r2SCAN on HSE06 geometries gives the iron interstitial in monoclinic HfO<sub>2</sub> (P2<sub>1</sub>/c) (charge +2, spin 2, about Ci symmetry, nucleus: O with 1 Fe at 1.98 Å and 3 Hf at 2.11 to 2.21 Å, 1.98 Å from the atom with the most spin, mean of 2 alike) (remark: in a test radical the isotropic part was over 25% off the all-electron value) a ¹⁷O A<sub>iso</sub> of -11.3 MHz and a ¹⁷O dipolar hyperfine coupling T (A∥ = a<sub>iso</sub> + 2T) of -2.42 MHz.

r2SCAN+rVV10 gives the reaction O-H* + Mo(NtBu)2(NMe2)2 → O-Mo(NtBu)2(NMe2)* + HNMe2 (Mo(NtBu)2(NMe2)2 = bis(tert-butylimido)bis(dimethylamido)molybdenum) on amorphous Ta2O5 with 4.7 OH per nm² (1.27 nm² cell) (remark: one patch of a glass that a learned potential made; the slab has a lower form) a product-state length of the newly formed Mo–O bond of 1.95 Å.

HSE06 on r2SCAN+rVV10 geometries gives 1L-NbOBr<sub>2</sub> in the NbOI<sub>2</sub>-type phase (relaxed from a polar start) (remark: not checked against measurements) a theoretical energy band gap of 1.8 eV.

transition-state theory on optB88-vdW//r2SCAN+rVV10 (no better than guessing on published processes) predicts that the initial uptake of HfCl4 after the inhibitor (dimethylamino)trimethylsilane (100 Pa; a layer with a one-molecule gap in each cell wherever it stays, which leaves NiSi(010) with none) on bare NiSi(010), in the setting Pnma, whose b is the shortest axis versus amorphous SiO2 with 4.1 OH per nm² (gas-phase precursor at a pressure of 10 Pa) (remark: r2SCAN+rVV10 missed its lab check on sticking probabilities; first steps on ideal surfaces, not a film's selectivity; one patch of a glass that a learned potential made; the limits are for a further step that takes 1 s or no time; the slab has a lower form; this approach missed its lab check on selectivity; uptake on NiSi(010) may be too high; uptake on SiO2 may be too high) has a lower limit of log10 of the uptake rate on NiSi(010) over that on SiO<sub>2</sub> at 150 °C of -2.8, a lower limit of log10 of the uptake rate on NiSi(010) over that on SiO<sub>2</sub> at 250 °C of -4.9, an upper limit of the base-10 logarithm of the uptake rate on NiSi(010) relative to SiO<sub>2</sub> at 150 °C of 0.4 and an upper limit of the base-10 logarithm of the uptake rate on NiSi(010) relative to SiO<sub>2</sub> at 250 °C of 1.0.

rev-vdW-DF2 gives an ordered monolayer of the carboxylic acid C13H26O2 (R-COOH → RCOO* + ½ H2, R = dodecyl) on clean Ru(0001) single-crystal surface (remark: this kind of calculation missed its lab check) a surface coverage that minimizes the energy per molecule (out of 3.97, 4.54 and 5.29) of 4.54 molecules/nm².

optB88-vdW//rev-vdW-DF2 predicts that SiF<sub>2</sub>* on the Si-terminated hexagonal MoSi<sub>2</sub>(10-11) surface (remark: the same calculation in rev-vdW-DF2 missed its lab check) has an adsorption energy, with more negative values meaning stronger binding of -2.11 eV and an E<sub>f</sub> [HF(g)/SiH<sub>4</sub>(g)/H<sub>2</sub>(g) reference] of -3.30 eV.

r2SCAN on r2SCAN+rVV10 geometries predicts that a C atom (in C2H6Ga; bonded to 3 H and Ga; one of 2 alike) of reacted GaMe3 (split into C2H6Ga (on O) and CH3 (on Si)) on amorphous SiO<sub>2</sub> surface at a coverage of 4.1 Si-CH<sub>3</sub> groups per nm² (surface coverage 0.69 nm⁻²) (remark: one small patch, and a learned potential made the glass; other products may be lower) has a Bader charge on C in the ground state of -0.40 e, a q<sub>Bader</sub>(C) with the core hole (hole charge included) of -1.23 e, a Bader electron gain ΔN of the adsorbate in response to core ionization (overestimates the transferred charge) of 0.14 and a CLS_max − CLS_min for C 1s over like atoms (initial state) of 0.11 eV.

HISS predicts that the H-decorated O dangling bond at an Al–O–Al site near the interface of monolayer MoS<sub>2</sub> capped with amorphous Al<sub>2</sub>O<sub>3</sub> (a-Al<sub>2</sub>O<sub>3</sub> side of interface 2, d = 2.1 Å) (remark: one site in one model; shallow levels aren't counted; a lower structure may be missing) has a lowest-energy charge state throughout the monolayer MoS<sub>2</sub> gap of 0.00 e.